DFT results

At the r²SCAN level, an Ag substitutional on Pt (10-fold site) in MoPt2Si3 in Pmc2_1 (1 in 8) shows an energy of substitution of 2.30 eV.
At the MACE-MPA-0 (machine-learned potential) level, In6Al3GaP4As6 in Pm shows a polycrystalline longitudinal sound velocity of 4.703 km/s, a vt (polycrystal) of 2.439 km/s and a Debye temperature ΘD from the average sound velocity of 275.0 K.
According to MACE-MPA-0 (machine-learned potential), Pt2NiCuAl6 in P3m1 (remark: without LO-TO splitting) has an ω_max(Γ) of 350 cm⁻¹.
According to HISS, a FePt2Ni(100) slab in I-4m2 (7.4 Å film) has a net magnetic moment μ of 1.24 μB/atom.
According to PBEsol+SOC, Ir substituting for Si in Ba3SiO5 in I4/mcm (1 in 4) has a total magnetization of the cell of 1.021 μ_B, a largest local magnetic moment (spin contribution) of 0.562 μ_B and a highest atom-resolved orbital moment mL in absolute value of 0.837 μ_B.
According to r²SCAN, the (10-10) surface of Rb2NaP in P63/mmc (9.1 Å film) has an average distance from each atom to its closest neighbor of 2.992 Å, a film thickness (nucleus to nucleus) of 8.850 Å and a shortest nearest-neighbor distance of 2.661 Å.
At the WC level, Pb2Sn4S3Se3 in P3m1 shows a computed gap between the highest occupied and lowest unoccupied levels of 0.039 eV.
At the PBEsol+DMFT level, Nb3V2C2N3 in P3m1 shows a largest lasting magnetic moment of any d shell in the paramagnetic regime of 0.224 μ_B and an instantaneous d-shell moment (maximum over sites) of 1.737 μ_B.
According to HISS, a (100) film of BeZn2Te3 (about 8 Å thick ({110} on the underlying cubic axes), with S for the outermost Te) has an electron affinity χ of 3.42 eV.
At the HSE06 level, Lu substituting for Ta in wolframite-type GaTaO4 in P2/c (1 in 8) shows an a-axis lattice constant of 4.615 Å, a b of 5.596 Å, a lattice parameter c of 5.021 Å, an average distance from the dopant site to its 6 nearest neighbors of 2.180 Å and an atomic volume change ΔΩ/Ω0 of 1.974 %.
At the r2SCAN+SOC level, the (100) surface of Ca2Ir2In in P4/mbm (6.9 Å film) shows a D(E) averaged from about 0.2 eV below to about 0.2 eV above EF of 0.660 states/eV per atom.
According to PBEsol, Pd2Ni in Immm has a bulk modulus B of 206 GPa.
At the LDA level, a neutral Lu monovacancy in KLuO2 in P6_3/mmc (32-atom cell) (remark: doubtful: the moment doesn't fit the electron count, so bands are partly filled on this k-mesh) shows a total magnetization of the cell of 2.881 μ_B and a largest local magnetic moment (spin contribution) of 0.337 μ_B.
At the optB88-vdW level, Sr3Mg2Al4 in C2/m (remark: doubtful: it includes the strain energy of another functional's geometry) shows a ΔEf of -0.26 eV atom⁻¹.
According to r²SCAN, Sr3Ga2As4 in C2/m has a volume of 27.4 Å3/atom.
According to SevenNet-0 (machine-learned potential), Ga substituting for Sn (site 1 of 2) in MgZnSn2As4 in I-4 (1 in 10) has an energy of substitution of -0.22 eV.
At the HSE06 level, the (110) surface of CsKSiH6 in F-43m (5.7 Å film) shows a computed band gap of 3.20 eV.
At the vdW-DF3-opt2 level, a MgSc4Ag5(101) slab in P4/mmm (9.8 Å film) shows a vacuum work function of 3.82 eV.
At the HSE06 level, a Ba2SnTe3(11-20) slab in P-3m1 (9.5 Å film) shows an IP of 4.27 eV.
At the HSE06 level, Ir3Ni in I4/mmm shows a D(E) averaged from about 0.2 eV below to about 0.2 eV above EF of 0.911 states/eV per atom and a mean carrier speed at the Fermi energy of 4.811 10⁵ m/s.
At the MACE-MPA-0 (machine-learned potential) level, neutral B at an interstitial site in Y3In4 in R-3 (28-atom cell, Y-rich) shows a defect formation enthalpy ΔHf of 1.35 eV.
According to r²SCAN, the (010) surface of ScZr5N6 in C2/m (14.5 Å film) has a surface energy σ of 2.96 J/m2.
At the PBEsol level, a Mn substitutional on Cr in Sc2CrC2 in C2/m (1 in 6) shows an energy of substitution of -0.28 eV.
At the SCAN level, a Li substitutional on Mg (next to 12 Mg) in Mg14CuBi in P-6m2 (1 in 28) shows a D(E) averaged from about 0.4 eV below to about 0.4 eV above EF of 0.389 states/eV per atom.
At the PBEsol level, a neutral As monovacancy (site 1 of 3) in Ga4BAs3Sb2 in R3m (40-atom cell) (remark: doubtful: the moment doesn't fit the electron count, so bands are partly filled on this k-mesh) shows a total magnetization of the cell of 0.556 μ_B and a largest local magnetic moment (spin contribution) of 0.075 μ_B.
At the MVS level, ZrNb4CrC6 in P2/m (remark: not the ground state) shows a D(E) averaged from about 0.4 eV below to about 0.4 eV above EF of 0.334 states/eV per atom, a spin polarization near EF of 15.85 % and a largest local magnetic moment (spin contribution) of 2.496 μ_B.
According to WC, a TiAgIn(100) slab in C2/m (14.3 Å film) has a D(E) averaged from about 0.2 eV below to about 0.2 eV above EF of 0.829 states/eV per atom, a spin polarization near EF of -0.72 % and a largest local magnetic moment (spin contribution) of 0.734 μ_B.
According to HSE06, GdTi7C8 in Fmmm (close pair) (remark: doubtful: it includes the strain energy of another functional's geometry) has a defect–defect interaction energy (negative if attractive) of -0.570 eV.
According to r²SCAN, Sc5Co in C2/m has an a-axis lattice constant of 11.08 Å, a b of 3.275 Å, a lattice parameter c of 7.682 Å, a ρ_calc of 3.645 g/cm3, an average distance from each atom to its closest neighbor of 2.764 Å and an angle β between the conventional lattice vectors a and c of 111.9 deg.
According to LDA, a Ca2AuBi(110) slab in Fm-3m (10.6 Å film) has an IP of 3.58 eV.
According to PET-OMat-S (machine-learned potential), KMg4Bi3 in R-3m has a ΔEf of -0.29 eV atom⁻¹.
At the HSE06 level, KSe (dipotassium diselenide) in P-62m shows a computed widest band gap in the vicinity of the Fermi level of 1.699 eV and a computed gap between the highest occupied and lowest unoccupied levels of 1.699 eV.